DFT results

* CGe (space group P3m1), (0001) in-plane biaxial strain of -1.5%: r2SCAN meta-GGA lattice constant a 3.177 Å, lattice constant c 26.51 Å, density 6.064 g/cm³, mean distance to the nearest neighbour 1.954 Å, shortest distance from Ge to its first shell of neighbours 1.954 Å, longest distance from Ge to its first shell of neighbours 1.983 Å
* O4ScTa (space group Pnc2): DFT (PBEsol) lattice constant a 5.124 Å, lattice constant b 4.772 Å, lattice constant c 5.665 Å, density 6.950 g/cm³, mean distance to the nearest neighbour 1.949 Å
* Nb3Rh (space group Pm-3n): DFT (PBEsol) lattice constant a 5.105 Å, density 9.524 g/cm³, mean distance to the nearest neighbour 2.628 Å; vs measured: a = 5.132 Å (W3O type (cP8), polycrystal, X-ray diffraction)
* Al5Co2 (space group P63/mmc), (0001) in-plane biaxial strain of +2.4%: DFT (PBEsol) lattice constant a 7.792 Å, lattice constant c 7.437 Å, density 4.293 g/cm³, mean distance to the nearest neighbour 2.404 Å, shortest distance from Al to its first shell of neighbours 2.355 Å, longest distance from Al to its first shell of neighbours 3.164 Å; vs measured: unstrained Al5Co2 (D8_11 type, P63/mmc): a = 7.68, c = 7.61 Å; unstrained Al5Co2 (P63/mmc): density 4.329 g/cm³ (X-ray)